Computed values

WMoCo2 in Cmmm; AM05; density of states within about 0.2 eV of the Fermi level: 0.614 states/eV per atom; mean Fermi velocity: 4.799 10⁵ m/s
MgZn in P-6m2, -0.75% equibiaxial strain in (0001); PBEsol; density of states within about 0.2 eV of the Fermi level: 0.291 states/eV per atom; mean Fermi velocity: 10.92 10⁵ m/s; energy relative to the unstrained cell: 0.979 meV/atom; mean in-plane stress, positive in tension: -1.390 GPa
GaAlNAs in Pmm2, +5.4% shear strain between [001] and [100]; SCAN; density of states within about 0.2 eV of the Fermi level: 0.143 states/eV per atom
Hf2CN in P4/mmm, -0.8% equibiaxial strain in (001); PBE; density of states within about 0.2 eV of the Fermi level: 0.221 states/eV per atom; mean Fermi velocity: 8.964 10⁵ m/s; energy relative to the unstrained cell: 3.187 meV/atom; mean in-plane stress, positive in tension: -5.202 GPa